Within r2SCAN, FeRhPtCu (F-43m) is found to have a magnetization M of 1.1 Bohr magnetons per atom.
Within r2SCAN, W9O25Cl4 (P-1) is found to have a density of 4.38 g/cm3, an energy relative to the most stable decomposition products of 32 meV/atom and a cohesive energy (E_coh) of 6.04 eV atom⁻¹.
Ni2HgBi2Sb (P63/mmc) (NSP calculation) was studied in r2SCAN, where its mean atomic volume equals 23 A^3/atom.
Sb2S3 (C2) was studied in r2SCAN, where its density equals 3.53 g/cm3, its energy relative to the most stable decomposition products equals 36 meV/atom and its cohesive energy (E_coh) equals 3.06 eV atom⁻¹. In the lab, Sb2S3 (Pnma) shows a cohesive energy of 3.12 eV per atom (heats of formation). In the lab, Sb2S3 (stibnite, Pnma) shows a density of 4.5 g/cm³ (specific gravity).